Simulation summary

PBE run on hcp Al in P63/mmc, +4.5% shear strain between [1-100] and [11-20] finished: shear component of the stress tensor = 1.775 GPa
SevenNet-l3i5 (machine-learned potential) run on CuInTe2 in I-42d, +1.5% biaxial strain in the (100) plane finished: total energy per atom referenced to zero strain = 1.998 meV atom⁻¹, avg. in-plane stress (+ = tension) = 0.677 GPa
HSE06@PBE run on ordered Hf₀.₂₅Zr₀.₇₅O₂ in Amm2, no. 38, ε_biax = +1.5% in the (001) plane finished: calculated lowest direct band-gap energy E_dir = 5.966 eV
PW91 run on SnGeSi₂O₈ in C2, no. 5 finished: effective mass of electrons = 0.62 m_e
r2SCAN run on GeCSi₁₀ in Cm, no. 8, under +3.38% shear between [010] and [001] finished: total energy per atom referenced to zero strain = 3.805 meV atom⁻¹, shear component of the stress tensor = 1.939 GPa
PBE run on Sr₃ZrSn₂O₉ in P3̄m1, no. 164 finished: formation energy per atom = -2.5 eV/atom
PBEsol run on Ba3Sc2O6 in I4/mmm (remark: without LO-TO splitting) finished: maximum zone-center phonon frequency (no LO-TO splitting) = 630 cm^-1
PBEsol run on Hf2ZrSi3O12 in P1 (remark: doubtful) finished: effective mass of electrons = 2.30 m_e